Q: What does DFT-r2SCAN give for trigonal PbZrP2O8 (P-3m1)?
A: The theoretical smallest direct gap is 4.649 eV.

Task: estimate the r2SCAN+rVV10 result for Ta4WRe (P4/mmm).
Answer: volume 16.8 Å³ per atom